Simulation summary

Σ5 (310)[001] symmetric tilt GB in CsCl-type NiAl with Ta on Al sites, 1.29 solute atoms per nm² by LAK + Landauer transport (remark: the same calculation in r2SCAN missed its lab check on pure metals' clean boundaries; may not be converged) → added area-specific resistance vs. the undoped boundary 0.231 fΩ m², area-normalized resistance 0.826 fΩ m², electron reflection coefficient R (mean) 45.2 %, Landauer conductance per unit area 0.5468 ×10¹⁵ S/m²
gas-phase dissociative electron attachment e⁻ + PtMe3(OH) → PtMe2(OH) + CH3⁻ by r²SCAN-D4//ωB97X-D3(BJ) (remark: not checked against measurements) → 0 K thermochemical threshold energy 2.06 eV
the gas-phase dissociative ionization e⁻ + IrOCl3 → IrOCl2⁺ + Cl + 2 e⁻ by r²SCAN-D4//ωB97X-D3(BJ) (remark: not checked against measurements) → 0 K thermochemical threshold energy 11.71 eV
clean Cu(100), ordered monolayer of the phosphonic acid C18H39O3P (R-PO(OH)2 → RPO3H* + ½ H2, R = octadecyl), 5.26 molecules per nm², 2 per cell by r²SCAN+rVV10 on rev-vdW-DF2 geometries (remark: not checked against measurements; a proton has passed between the heads, so the equation gives their average form) → grafting energy per molecule from the vapour onto the ungrafted surface (favourable when negative) -3.52 eV
SiF on Co/Si-terminated CoSi<sub>2</sub>(110) by rev-vdW-DF2 (remark: this method missed its lab check) → formation energy referenced to gas-phase HF, SiH<sub>4</sub> and H<sub>2</sub> -1.99 eV
antipolar orthorhombic (Pbca) HfO2 with Y on 6.25% of the cation sites and compensating vacancies on 1.56% of the O sites, stress-free, one quasi-random Hf30Y2O63 cell by r²SCAN+rVV10 → average Bader charge of Y 2.25 e, average Bader charge of Hf 2.73 e, average Bader charge of O -1.37 e
gaseous SbH2(NH2)⁺, doublet, cation of: amidodihydridoantimony by ωB97X-D3(BJ) → Hirshfeld partial charge on antimony 0.72 e, net Hirshfeld charge on each monatomic H ligand of the central Sb 0.05 e, Hirshfeld charge of the amido ligand 0.19 e, Hirshfeld atomic spin population of antimony 0.47, spin population (Hirshfeld) of each terminal hydrogen attached to the central antimony 0.07, Hirshfeld N<sub>α</sub> − N<sub>β</sub> for the amido ligand 0.38
gaseous MoF2, name: molybdenum difluoride by ωB97M-V//ωB97X-D3(BJ) → multiplicity of the most stable spin state 5
otherwise H-covered Si(111), reaction CH3* + H* → CH4(g) (recombinative desorption) at two neighbouring top atoms (Si-CH3 and Si-H), 1.15 nm² cell by r²SCAN+rVV10 (remark: a state with two lone dangling bonds may have a lower, spin-polarized form) → outward dipole moment change Δμ per cell after the reaction step, relative to the surface before it, excluding any gas-phase product -0.12 e Å
aqueous half-reaction [CrO3(OH)]⁻ + 2 H2O + 3 H⁺ + 3 e⁻ ⇌ [Cr(OH)4(H2O)2]⁻ by r²SCAN-D4/SMD//B3LYP-D4 with 12 explicit outer waters (remark: the method's mean absolute error on like measurements is 0.30 V) → E° vs SHE 0.69 V
surface reaction HCN* → CN* + H* on the Si-terminated PtSi(011) surface (axes b < a < c) by r²SCAN+rVV10//rev-vdW-DF2 (remark: not checked against measurements) → reaction energy with each species adsorbed separately -0.51 eV
gas-phase reaction Ga(iPr-amd)3 → Ga(iPr-amd)2 + iPr-amd, iPr-amd: N,N'-diisopropylacetamidinato by PBE0-D3(BJ) → shortest Ga-N bond length to the leaving ligand in the reactant 2.081 angstrom, longest gallium-nitrogen distance to the departing ligand in the reactant 2.102 angstrom, sum of Wiberg-Mayer bond orders to the leaving ligand 0.92, total Bader charge of the departing ligand in the reactant complex -0.61 e, vertical bond dissociation energy, electronic energy only 403 kJ mol⁻¹
gas-phase reaction TaEt5 + H2O → TaEt4(OH) + C2H6 by r²SCAN-D4//PBE0-D3(BJ) (remark: not checked against measurements) → heat of reaction at 298 K (ΔH, negative if exothermic) -182.0 kJ mol⁻¹
corundum (aluminum(III) oxide), complex formed by the O self-interstitial and the H interstitial, charge +1, C1 symmetry, local vibrational mode: the highest of 4, mainly a stretch of O-H by HSE06 at r²SCAN's lattice (remark: rough, as the stretch pulls hard on its neighbours) → harmonic vibrational frequency (80-site supercell, single k-point) 2312 cm⁻¹
substrate-free Hf<sub>0.5</sub>Zr<sub>0.5</sub>O<sub>2</sub> film with a thickness of 6 cation layers, cut parallel to the (010) plane of the polar Pca21 crystal, polar axis c, Hf and Zr in alternate planes, with 2 × (O replaced by NH) on each face per 27 Å² cell by one-shot HSE06 on r²SCAN+rVV10 orbitals and geometries (remark: this method missed its lab check; sensitive to the arrangement of H; the k-mesh can miss a band edge) → ionization energy from the bulk VBM averaged over both surfaces 6.96 eV
the aqueous oxidation of the Ge-H bond of GeH(GeH3)2-H (a cluster model of germanium) by HO2⁻, no further explicit waters, etchant at 1 mol/L, one-step oxidation by LC-ωPBE-D3(BJ)/SMD//B3LYP-D4 (remark: this method missed its lab check; B3LYP-D4 and ωB97M-V disagree, so the saddle may be misplaced; with so few waters the separated reactants lie too high, so the etchant seems too reactive; ωB97M-V's barriers for Ge and SiGe are far above those from measured etch rates) → Gibbs free energy of activation ΔG‡ at 25 °C for the greatest climb from the reactants or any previously reached minimum 135.2 kJ mol⁻¹, log10 of the pseudo-first-order Eyring rate constant per bond in s⁻¹ at 25 °C and 1 mol/L etchant -10.9
8L WSe<sub>2</sub> (AbA BcB CaC AbA BcB CaC AbA BcB stacking), sites lettered from the bottom, anions in capitals by optB86b-vdW (remark: not checked against measurements) → change in average atomic-site electrostatic potential from layer 7 to layer 8 (numbered from the bottom up) -58.5 mV
clean Ru(0001), N atom (bonded to 2 C and Zr) of intact adsorbed Zr(NMe2)4, coverage 0.99 per nm² by r²SCAN on r²SCAN+rVV10 geometries (remark: the hole is probably overscreened in this small cell; a charge-transfer final state, so the main line may lie higher) → Bader charge of N with the core hole (hole charge included) -1.19 e, adsorbate Bader electron gain in the core-hole state (overstates charge transfer) 0.75
gas-phase ion-pair dissociation e⁻ + NbFCl → NbF⁺ + Cl⁻ + e⁻ by ωB97M-V//ωB97X-D3(BJ) (remark: not checked against measurements) → 0 K thermochemical threshold energy 8.71 eV
hydroxyl-covered wurtzite-type ZnO(0001) bearing 5.6 bridge-bonded OH groups per square nanometer, C atom (bonded to 3 H and O) of intact adsorbed MeOH, coverage 0.92 per nm² by HSE06 ΔSCF on r²SCAN+rVV10 geometries (remark: the slab has an unscreened polarization field; the slab's own field lowers the top's lines by roughly 0.2 eV against the substrate's; a bond of the surface opens) → C 1s BE (vs. E<sub>vac</sub> of the adsorbate-free surface, one-point calibration to experiment) 290.34 eV
aluminium nitride (AlN), Zn atom occupying an Al lattice site, charge -1 by r²SCAN → smallest eigenvalue of the on-site force-constant matrix of Zn 11.3 eV/Å², on-site force constant of Zn along the intermediate principal axis 12.2 eV/Å², on-site spring constant k<sub>max</sub> of zinc in the direction of greatest stiffness 12.2 eV/Å²
(O<sub>2</sub>)_i in a-InZnO (In:Zn = 1:3), at a site beside a void where it rests at charge 0 as a triplet O2 molecule, with O bonded to no metal, and O bonded to Zn at 2.27 Å, Fermi level at the conduction band minimum, against O2 gas by DD-PBE0 (remark: a learned potential made the glass; not checked against measurements, and a related check on crystals missed; without dispersion; one site in one model; includes a lasting rearrangement of the glass) → formation energy at charge -2 -0.31 eV
amorphous InGaZnO4 (cooled at 3 K/ps), Zn atom (neighbours O at 1.92, 1.94, 2.01 and 2.07 Å; H at 1.83 Å; nearest metal Zn at 2.90 Å; 1.83 Å from the defect) at interstitial H (charge 0; as H on metal; nearest metals Zn at 1.8 Å, Ga at 2.2 Å, Zn at 2.4 Å, Zn at 2.6 Å and Ga at 2.7 Å) by HSE06 on r²SCAN geometries (remark: a learned potential made the glass; the isotropic part lacks core polarization; this form is never the stable one in HSE06) → Fermi contact term a<sub>iso</sub> for ⁶⁷Zn -43.3 MHz, smallest-magnitude principal component of the zinc-67 hyperfine interaction -29.4 MHz, intermediate-magnitude principal value of the ⁶⁷Zn hyperfine tensor -45.8 MHz, ⁶⁷Zn hyperfine tensor eigenvalue of greatest magnitude -54.8 MHz
gas-phase dissociative electron attachment e⁻ + GaMe3 → GaMe2 + CH3⁻ by ωB97M-V//ωB97X-D3(BJ) (remark: not checked against measurements) → 0 K thermochemical threshold energy 3.18 eV